DFT results

| formula | system | method | net unpaired spin on all aluminum atoms combined [electrons] | net unpaired spin on all nitrogen atoms combined [electrons] | net unpaired spin on all scandium atoms combined [electrons] |
|---|---|---|---|---|---|
| 2H-aluminum nitride | Sc–vacancy complex (Sc(Al)–V(N)), defect charge -1, total spin 1, approximate point group Cs | r2SCAN on HSE06 geometries | 0.90 | 0.44 | 0.66 |